First-principles data

We ran r²SCAN+rVV10 on the reaction P=O + H2 → P(H)-OH of one molecule with one P=O bond in borophosphosilicate glass (BPSG) with 3 B and 2 P atoms per 14 Si atoms (Si28B6P4O75 cell) (at one 1.45 Å bond picked for a low product, with the attacked P bonded to 4 O, and the double bond's O to 1 P, with the molecule beside it, before it reacts) (remark: the glass is a bond-switching model) and found that its QTAIM charge of the attacked P center is 3.74 e, its double-bond O Bader charge is -1.45 e, its q_Bader(attacking H of the molecule) is -0.01 e and its Bader charge q(H) of the transferred atom is 0.01 e.